DFT results

## In8Sc5Rb5O21 (space group P1, No. 1)
r2SCANh results
calculated E_gap: 2.9 eV

## fresnoite-type V3Rb2O8
r2SCAN+U results
calculated E_gap: 1.6 eV

## AcLaN2 (space group Pmn21, No. 31)
HSE06 results
calculated E_gap: 1.5 eV

## Sn7Ge9O24 (space group R3)
evGW0 results
calculated E_gap: 4.6 eV

## In2AgLiSe4 (space group P2/m, No. 10)
HSE06 results
calculated E_gap: 0.3 eV

## InSr2Sb2F (space group P42/mcm, No. 132)
HSE06 results
calculated E_gap: 1.4 eV

## CoTe3 (space group Pnnm, No. 58)
r2SCAN results
calculated E_gap: 0.0 eV

## ordered In0.5Al0.5P (space group I-42d, No. 122)
HSE06 results
calculated E_gap: 2.4 eV
experiment: In0.5Al0.5P (alloy, F-43m): smallest direct gap 2.61 eV (film, 6e+17 carriers per cm³, p-type cladding layer in laser structure, photoreflectance)

## Ba3Si4Se (space group Pnma, No. 62)
HSE06 results
calculated E_gap: 1.9 eV

## In2Ca3P4 (space group C2/c, No. 15)
r2SCAN results
calculated E_gap: 1.5 eV

## Ag9Ru10Zr5Sc10Si (space group I4, No. 79)
r2SCAN results
calculated E_gap: 0.0 eV

## Cu12Ti2O (space group P-3, No. 147)
r2SCAN results
calculated E_gap: 0.0 eV